Calculated properties

Within HSE06 on r2SCAN+rVV10 geometries, a free-standing (001) slab of monoclinic (P21/c) ZrO2 with 6 cation layers (surface loading of 1 NH3 for every 27 Å² of each face) (remark: not checked against measurements; sensitive to the arrangement of H; the k-mesh can miss a band edge) is found to have an ionization energy averaged over both surfaces of 6.69 eV, an electron affinity referenced to the mean vacuum level of the two surfaces of 1.93 eV and a calculated E_gap (counting any surface states) of 4.76 eV.